DFT results

Ag_Cu (next to 8 Cu) in Pd₃Cu₄ in R3̄ (1 of 16 replaced) was studied in DFT-HSE06 (remark: doubtful: it includes the strain energy of another functional's geometry), where its substitution energy equals 0.04 eV.

Within DFT-r2SCAN, the Nb₂WSi₂ (100) surface in P4/mbm (6.6 Å thick film) is found to have a surface energy of 2.51 J/m2.

Pb_Al in B2 CoAl (1 of 16 replaced) was studied in DFT-HSE06, where its density of states within about 0.4 eV of the Fermi level equals 0.362 states/eV per atom.

Mg_Zn (site 2 of 2) in Hf₂Zn₃Ga in Fmmm (1 of 18 replaced) was studied in PET-OMAD-S (machine-learned potential), where its substitution energy equals 0.91 eV.

Within HSE06@PBE, ZnTe in F4̄3m is found to have a computed smallest direct gap of 2.102 eV. In experiments on it, the band gap is 2.25 eV (sphalerite, at Γ).

ordered Al₀.₅In₀.₂₅Ga₀.₂₅N in Cm was studied in DFT-r2SCAN, where its mean distance from Ga to its 4 nearest neighbours equals 1.942 Å and its mean distance from In to its 4 nearest neighbours equals 2.113 Å.

Within HISS, YPtPdIn in P-3m1 is found to have a density of states within about 0.4 eV of the Fermi level of 0.444 states/eV per atom.

Ba_Sr in SrGaSi in I4₁md (1 of 10 replaced) was studied in DFT-r2SCAN, where its density of states within about 0.4 eV of the Fermi level equals 0.402 states/eV per atom.